Simulation summary

| Crystal | System | Theory | Remark | Result |
|---|---|---|---|---|
| aqueous reaction H₃PO₄ + Ga(NH₂)₂(NH₃)(NHGa(NH₂)₂(NH₃)) → P(O)(OH)₂(OGa(NH₂)₂(NH₃)) + Ga(NH₂)₃(NH₃) | non-ionized species at 1 mol·L⁻¹ in pure water, solvent not modeled explicitly | LC-ωPBE-D3(BJ)/SMD//B3LYP-D4 | checked against only a few measurements | Gibbs free energy of reaction at 25 °C -133.7 kJ mol⁻¹ |
| reaction of H₂O with Si(OH)₃(SbH₂) in water to give Si(OH)₄ and SbH₃ | non-ionized species at 1 mol·L⁻¹ in pure water, solvent not modeled explicitly | DLPNO-CCSD(T)/CBS//B3LYP-D4 plus ωB97M-V/SMD solvation | checked against only a few measurements | Gibbs free energy of reaction at 25 °C -93.6 kJ mol⁻¹ |
| reaction of CH₃C(O)OOH with SiF₃(SiH₂CH₃) in water to give CH₃COOH and SiF₃(OSiH₂CH₃) | non-ionized species at 1 mol·L⁻¹ in pure water, solvent not modeled explicitly | LC-ωPBE-D3(BJ)/SMD//B3LYP-D4 | checked against only a few measurements | Gibbs free energy of reaction at 25 °C -539.1 kJ mol⁻¹ |
| reaction HCl + In(OH)₂(NHInCl₂(H₂O))(H₂O) → In(OH)₂(NH₂)(H₂O) + InCl₃(H₂O) in water | non-ionized species at 1 mol·L⁻¹ in pure water, solvent not modeled explicitly | ωB97M-V/SMD//B3LYP-D4 | checked against only a few measurements | Gibbs free energy of reaction at 25 °C -71.1 kJ mol⁻¹; E_el(products) − E_el(reactants) -59.1 kJ mol⁻¹ |